Computed values

PBEsol against the same mixture relaxed again run on TcTe7S4O27F (P1, no. 1), compare: mixture finished: PBEsol decomposition energy ΔE_decomp (compound minus competing-phase mixture) = 65 meV/atom